First-principles data

Within TASK, a Si vacancy near the interface of SiO2 on Si(001) under 1.5% biaxial compression (7.7 Å on the Si side of interface 1, site bonded to 4 Si atoms) (remark: one site in one model; shallow levels aren't counted) is found to have a stable charge state q for EF = EV (Si) of 0.00 e and a stable charge q with the Fermi energy at the bottom of the Si conduction band of -2 e.